DFT results

[DD-r2SCAN] 4H-SiC (P6_3mc, #186), Mn atom occupying a Si lattice site (Mn_Si), Si(h) site, total magnetization 2 μ_B (q = +1) and 3 μ_B (q = 0): mass-weighted displacement ΔQ between the charge states (+1/0) = 0.79 amu^½ Å, largest displacement of an atom between the charge states (+1/0) = 0.10 Å
[r²SCAN] monoclinic HfO2 (P2_1/c, #14), Pd atom occupying a Hf lattice site (Pd_Hf), spin state with total moment 0 μB for defect charge 0 and 1 μB for defect charge -1: mass-weighted displacement ΔQ between the charge states (0/-1) = 2.07 amu^½ Å, largest displacement of an atom between the charge states (0/-1) = 0.22 Å
[DD-r2SCAN] low quartz (SiO2), vanadium atom occupying a Si lattice site, spin state with total moment 0 μB for defect charge +1 and 1 μB for defect charge 0: mass-weighted displacement ΔQ between the charge states (+1/0) = 1.89 amu^½ Å, largest displacement of an atom between the charge states (+1/0) = 0.18 Å
[DD-r2SCAN] β-Si3N4 (P6_3/m, #176), Bi atom occupying a Si lattice site (Bi_Si), total spin moment of 1 μB in the 0 charge state and 0 μB in the -1 charge state, with a metastable structure in the 0 charge state (remark: it has rearranged away from the named sites; one charge is never the lowest (negative U)): mass-weighted displacement ΔQ between the charge states (0/-1) = 1.14 amu^½ Å, largest displacement of an atom between the charge states (0/-1) = 0.11 Å
[HISS] diamond cubic Si, In at a substitutional site neighboring Au at a substitutional site (In_Si–Au_Si), spin state with total moment 1 μB for defect charge +1 and 2 μB for defect charge 0 (remark: the spin is unsure): mass-weighted displacement ΔQ between the charge states (+1/0) = 1.98 amu^½ Å, largest displacement of an atom between the charge states (+1/0) = 0.11 Å
[DD-r2SCAN] hexagonal GaN, missing Ga atom neighboring a Mn atom occupying a Ga lattice site (v_Ga–Mn_Ga), spin state with total moment 1 μB for defect charge +2 and 2 μB for defect charge +1 (remark: the spin is unsure; may be a broken-symmetry spin state): mass-weighted displacement ΔQ between the charge states (+2/+1) = 1.97 amu^½ Å, largest displacement of an atom between the charge states (+2/+1) = 0.18 Å